| formula | symmetry | system | functional | remark | result |
|---|---|---|---|---|---|
| Ca2AuN | R-3m | - | DFT-PBEsol | - | calculated smallest direct gap 0.625 eV |
| ordered Ge0.5Si0.5O2 | I41md, No. 109 | [110] axis strained uniaxially by -1% | GW (G0W0@r2SCAN) | - | calculated smallest direct gap 6.136 eV |
| Cd2HgSe3 | Cc, No. 9 | biaxial ε∥ = +0.75%, (001) plane | DFT-r2SCAN | - | lattice constant a 7.588 Å; lattice constant b 13.14 Å; lattice constant c 7.497 Å; density 6.253 g/cm³; mean distance to the nearest neighbour 2.663 Å; shortest distance from Hg to its first shell of neighbours 2.682 Å |
| ordered Mg0.5Cd0.25Zn0.25Te | Pmm2, No. 25 | shear strain of +3.38% between the [010] and [100] directions | evGW0@r2SCAN | - | calculated band gap 2.80 eV |
| ordered Sn0.1Ge0.1Si0.8 | R3m, No. 160 | - | DFT-PBEsol | - | energy of formation 0.07 eV/atom |
| CsIn3Br4 | Cmmm, No. 65 | - | DFT-PBEsol | - | energy of formation -0.97 eV/atom |
| Ta2V4C3 | P3m1, No. 156 | - | DFT-PBEsol | - | energy of formation -0.53 eV/atom |
| TiRuWN3 | P-6, No. 174 | - | DFT-r2SCAN | - | volume 9.8 Å³/atom |
| MoNb2N3 | P63/mmc, No. 194 | - | DFT-HSE06 | - | calculated band gap 0.00 eV |
| CsRbTe | P4/nmm, No. 129 | biaxial ε∥ = -3%, (001) plane | PBEsol+D3(BJ)-ATM | - | volume 48.5 Å³/atom |
| ScTi5 | P-62m, No. 189 | - | DFT-r2SCAN | - | density 4.303 g/cm³; mean distance to the nearest neighbour 2.898 Å; lattice constant a 5.206 Å; lattice constant c 4.675 Å; mean distance from the Ti site to its 12 nearest neighbours 2.954 Å |
| PbSn2Te3 | Immm | - | DFT-r2SCAN | - | volume 33.2 Å³/atom |
| CsZnAs | C2/m | at 1 GPa | DFT-HSE06 | - | calculated band gap 1.82 eV |
| Tl2NaIrF6 | Fm-3m, No. 225 | - | DFT-PBEsol | doubtful | hole mass (harmonic mean over directions) 6.334 m_e |
| Ta2W3 | R-3m | - | DFT-HSE06 | - | calculated band gap 0.00 eV |
| Zr2TiAu | P4/mmm, No. 123 | biaxial ε∥ = -0.8%, (100) plane | MS2 | - | density of states within about 0.2 eV of the Fermi level 0.886 states/eV per atom; mean Fermi velocity 2.571 10⁵ m/s |
| Mg3Al3Sb3SO2 | Cm, No. 8 | - | DFT-r2SCAN | doubtful: the cell's symmetry or starting geometry may have kept it from a lower structure | density of states within about 0.4 eV of the Fermi level 0.075 states/eV per atom |
| PbZnTe2 | P-4m2, No. 115 | at the lattice parameters of HgZnTe2 | DFT-HSE06 | - | calculated band gap 0.52 eV |
| Ba3MgN2O | P4/mmm, No. 123 | - | HLE17 | - | hole mass (harmonic mean over directions) 0.872 m_e |
| Pd3AgAu2O6 | P2/m, No. 10 | - | DFT-r2SCAN | - | calculated band gap 0.00 eV |
| ordered Sn0.2Si0.8 | Imma, No. 74 | - | PET-OMAD-S (machine-learned potential) | - | lowest optical phonon at the zone centre (negative if imaginary) 26.37 cm⁻¹ |
| In4AsPSb2 | I-4 | +2% uniaxial strain along [001], other dimensions held | DFT-r2SCAN | - | mean distance to the nearest neighbour 2.670 Å; shortest distance from P to its first shell of neighbours 2.601 Å; longest distance from P to its first shell of neighbours 2.601 Å |
| La3ScS4 | Cmmm, No. 65 | at the lattice parameters of La3YS4 | DFT-r2SCAN | - | phonon-limited resistivity at 300 K 37.6 μΩ cm |
| Y3AlGeO8 | Cm, No. 8 | - | r2SCAN+rVV10 | - | volume 12.9 Å³/atom |